First-principles data

## Ga3AlN3As (P3m1)
DFT (r2SCAN) results
ρ: 5.362 g/cm^3
average nearest-neighbor distance: 1.987 Å
unit cell dimension a: 3.351 Å
c: 11.24 Å
average nearest-neighbor distance at the 4-coordinate As site: 2.341 Å

## Fe4Ni5 (I4/mmm)
hybrid DFT (HSE06) results
remark: doubtful: it relaxed to a cell whose proportions differ from the given one's by over 8%
formation energy: -0.20 eV per atom

## GeSiC (Imm2, orthorhombic)
DFT-PBEsol results
V/N: 14.1 Å³/atom

## Pd3Cu2Ge (Cmmm)
r2SCAN+SOC results
electronic density of states near the Fermi level (within about 0.2 eV): 0.259 states/eV per atom

## Hf4CN3 (Pmmm, orthorhombic)
PET-OMAD-S (machine-learned potential) results
Hill-averaged shear modulus GH: 167.4 GPa
E_VRH: 412.9 GPa
polycrystalline Poisson's ratio ν (Hill average): 0.233
polycrystalline P-wave velocity: 5.911 km s⁻¹
polycrystalline transverse sound velocity: 3.487 km s⁻¹
θD^el: 508.5 K

## ordered LuI0.5Cl0.5Br2 (P1, triclinic)
rVV10 results
bulk modulus: 14 GPa

## ordered Co3Si0.5Ge0.5 (Fm-3m, cubic)
DFT-PBEsol results
formation energy: -0.21 eV per atom

## CuYO2 (C2/m)
hybrid DFT (HSE06) results
calculated bandgap: 3.98 eV
expt.: CuYO2 (phase not stated): optical gap = 3.5 eV

## Sc3RuAg2 (P4/mmm), +1% uniaxial strain along [001]
vdW-DF3-opt2 results
electronic density of states near the Fermi level (within about 0.2 eV): 0.720 states/eV per atom
total energy per atom referenced to zero strain: 0.541 meV atom⁻¹
σ (uniaxial, tension positive): 0.736 GPa

## CoPt2Pd2 (I4mm, tetragonal), fixed CoPt2Ni2 cell
EAM (force field) results
remark: without LO-TO splitting
highest phonon wavenumber at q = 0 (without LO–TO splitting): 312 1/cm

## PtPdSe4 (P2_1/c, monoclinic), (001) biaxial strain, ε = +4.5%
r2SCAN+rVV10 results
remark: without LO-TO splitting
highest phonon wavenumber at q = 0 (without LO–TO splitting): 245 1/cm

## BaSnF6 (Fm-3m), +0.8% biaxial strain in the (001) plane
DFT (r2SCAN) results
ε(0): 4.6

## TaAu2 (P6/mmm)
DFT (LDA) results
V/N: 16.4 Å³/atom

## HgZn2Se3 (Imm2)
Stillinger-Weber (force field) results
lowest optical-branch frequency at the BZ center (negative for an imaginary mode): 67.56 1/cm

## BaBeAsH (P3m1, trigonal)
DFT (r2SCAN) results
unit cell dimension a: 4.128 Å
c: 5.019 Å
ρ: 4.982 g/cm^3
average nearest-neighbor distance: 1.955 Å
average distance between As and its 3 nearest neighbours: 2.423 Å

## Rh5Ir (P4/mmm)
MS-PBEl results
V/N: 13.7 Å³/atom